Crystal, Symmetry, System, Functional, Remark, Result
Si-terminated TiSi(210) (lattice constants b < c < a) with adsorbed CH₃CH₂CH₂C, -, -, rev-vdW-DF2, -, net Bader charge on the adsorbate -1.35 e; work function change on adsorption (one adsorbate per 0.97 nm²) -0.38 eV; highest harmonic wavenumber of the adsorbate 3012 cm-1
titanium carbide, Fm3̄m, "vacancies created by randomly removing C atoms, 2.9 per 100 lattice sites, or 6% of the C sites", PBEsol, -, shortest distance from C to the nearest C 2.99 Å; shortest distance from C to the nearest Ti 2.02 Å; shortest distance from Ti to the nearest Ti 2.92 Å
"InGaZnO₄ (amorphous, low density, 4.75 g/cm³)", -, "Zn atom (neighbours O at 1.96, 1.96 and 2.15 Å; H at 1.73 Å; nearest metal Zn at 2.63 Å; 1.73 Å from the defect) at an O vacancy holding one H (charge +1; as H on metal; the missing O was bonded to 2 In and 1 Ga; nearest metals Ga at 1.9 Å, In at 2.4 Å, In at 2.9 Å, Zn at 3.3 Å and Zn at 4.0 Å)", r2SCAN, "not checked against measurements; a learned potential made the glass; without the cell's charged background, about 0.2 eV higher per unit of positive charge; with the core hole its sign may differ", initial-state Zn 1s binding-energy shift (relative to its element's mean in the defect-free film) 0.76 eV; initial-state Zn 1s binding-energy shift (relative to the same atom without the defect) 0.23 eV
amorphous In-Ga-Zn-O (In:Ga:Zn = 2:1:2), -, -, r2SCAN, a learned potential made the glass, share of linked metal-oxygen polyhedra that share a corner 79 %; share of linked metal-oxygen polyhedra that share an edge 20 %; share of linked metal-oxygen polyhedra that share a face 0 %
acid hydrolysis of the Si–N bond in SiH₂(NH₂)-NHSiH₃ (a cluster model of H-rich nitride or polysilazane) by H₃O⁺ in aqueous solution, -, "3 further explicit waters, etchant at 1 mol/L, associative path", PBE0-D3(BJ)/SMD//B3LYP-D4, "this method missed its lab check; the change with temperature is unreliable; probably overstates the barrier, as another protonated group would leave first; rough, as its top isn't a saddle; ωB97M-V's Si-N barriers are far below those from measured etch rates", "log10 of the Eyring rate per bond in s⁻¹ (80 °C, 1 mol/L of etchant) 9.3; log10 of the Eyring rate per bond in s⁻¹ (160 °C, 1 mol/L of etchant) 10.2"
amorphous gallium-zinc oxide (1:5 Ga:Zn), -, "O atom (bonded to 3 Zn; 3.39 Å from the defect) at an O vacancy holding two H (charge 0; as two H on metals; the missing O was bonded to 4 Zn; nearest metals Zn at 1.7 Å, Zn at 1.8 Å, Zn at 2.8 Å, Zn at 2.9 Å and Zn at 3.7 Å)", HSE06 on r2SCAN geometries, such values missed their lab check; a learned potential made the glass, quadrupole coupling C_Q of ¹⁷O 2.70 MHz
amorphous indium-zinc oxide (1:5 In:Zn), -, "O atom (bonded to 1 In and 3 Zn; 3.23 Å from the defect) at an O vacancy (charge +2; the missing O was bonded to 4 Zn; nearest metals Zn at 1.9 Å, Zn at 2.0 Å, Zn at 2.1 Å, Zn at 2.5 Å and Zn at 2.9 Å)", r2SCAN, "not checked against measurements; a learned potential made the glass; without the cell's charged background, about 0.2 eV higher per unit of positive charge; with the core hole its sign may differ", initial-state O 1s binding-energy shift (relative to its element's mean in the defect-free film) 0.04 eV; initial-state O 1s binding-energy shift (relative to the same atom without the defect) -0.54 eV
SiH₂I₂ surface species on a Mo₃Si(110) slab with silicon termination, -, -, RPBE//rev-vdW-DF2, "the same calculation in rev-vdW-DF2 missed its lab check on binding energies; some starts fell apart, so it may be short-lived", harmonic free energy of adsorption at 10 Pa (200 °C) 0.42 eV; harmonic free energy of adsorption at 10 Pa (300 °C) 0.70 eV; harmonic free energy of adsorption at 10 Pa (400 °C) 0.97 eV
α-quartz SiO2, P3221, "As on O's site, net spin 1 μB at charge +2 and 0 μB at charge +1, in a metastable form at charge +1", HSE06, it has rearranged away from the named sites; a lower state was found, transition level above valence band (+2/+1) 3.26 eV; transition level below conduction band (+2/+1) 4.57 eV
an O vacancy near the interface of amorphous HfO2 on amorphous InGaZn4O7, -, "1.0 Å into the amorphous HfO2 from interface 1, at a site bonded to 2 Hf + 1 Zn", TASK, one site in one model; one charge is only metastable; the defect moves or rebonds away from this site; not converged with the cell's size; a charge may be bound only by the small cell; a lower structure may be missing; the same calculation in HSE06 missed its lab check, transition level above valence band of amorphous InGaZn4O7 (+2/+1) 4.43 eV
an O vacancy near the interface of amorphous HfO2 on amorphous Al2O3, -, "0.1 Å into the amorphous Al2O3 from interface 1, total charge 0, reaction: the O vacancy + H2 → 2 H on its cations", r2SCAN+rVV10, one path at one site in one model; not checked against measurements, reaction energy (final less initial state) -1.17 eV
In ad-cluster of 3 atoms on W(110), -, "lowest form found, unreacted with the surface", r2SCAN+rVV10, this method missed its lab check, binding energy per atom against isolated adatoms (positive if bound) 0.16 eV; energy to detach one atom as an isolated adatom 0.28 eV; binding energy per atom against free atoms (positive if bound) 3.51 eV
magnesium-doped wurtzite ZnO (16.7% of cation sites), -, "stress-free, one quasi-random Zn40Mg8O48 cell", r2SCAN, not checked against measurements, longitudinal sound speed along c at open circuit 6.65 km/s
the reaction Al(C2H5)3* → Al(C2H5)2* + C2H5* on Al/Ni-terminated NiAl(110) precovered with 6.4 CO per nm², -, 0.94 nm² cell, rev-vdW-DF2, this method missed its lab check on clean surfaces' barriers; the saddle has no imaginary mode on a rigid slab, activation barrier from the adsorbed reactant 0.27 eV; energy of the transition state relative to the gas-phase reactant -0.50 eV
wurtzite-structure AlN, -, "(0001) film at 0% biaxial strain, single domain", r2SCAN, not checked against measurements, "piezoelectric constant d33,f of a clamped film (along its normal) 3.82 pm/V"
the aqueous cleavage of the Si-Ge bond of SiH2(OH)-GeH3 (a cluster model of SiGe) by HF2⁻, -, "3 further explicit waters, etchant at 1 mol/L, associative path", DLPNO-CCSD(T)/CBS//B3LYP-D4 plus ωB97M-V/SMD solvation, this method missed its lab check; ωB97M-V's barriers for Ge and SiGe are far above those from measured etch rates, "Gibbs energy barrier at 25 °C (largest rise from the reactants or any minimum reached first) 59.6 kJ/mol; log10 of the Eyring rate per bond in s⁻¹ (25 °C, 1 mol/L of etchant) 2.3"